Simulation summary

crystal, space group, system, method, result
AgCaSr2, P4mm, -, HSE06, computed E_gap 0.00 eV
HfSc3Sb2C2, P3m1, -, PBEsol, average volume per atom 17.3 A^3/atom
ordered Sn0.25Ge0.75Se0.75Te0.25, Pm, ε_biax = -2.4% in the (001) plane, LC-ωPBE, computed Eg^dir 4.416 eV
ordered In0.75Ga0.25Se0.5S0.5, Cm, external pressure of 6 GPa, HSE06+D3(BJ), computed E_gap 1.08 eV